At the HISS level, the (110) surface of Ba2AuSb [Fm-3m] (11.5 Å film) shows a computed electronic band gap of 0.87 eV.

At the HSE06 level, a Sn$_{4}$AgPd(101) slab [P4/mmm, no. 123] (film thickness 3.8 Å) shows a work function Φ of 4.29 eV.

At the PBEsol+DMFT level, WMoSrS$_{6}$ [C2, no. 5] shows a computed electronic band gap of 0.48 eV.

At the TASK level, SnGe$_{2}$C$_{4}$Si [I-4, no. 82] shows an onset of the high-absorption region (α ≥ 10/μm) of 4.481 eV, a reflectivity at 589 nm of 21.59 %, a n at 589 nm of 2.736, an imaginary part of the refractive index at 589 nm of 0.000, a n at 193 nm of 4.006 and an imaginary part of the refractive index at 193 nm of 1.772.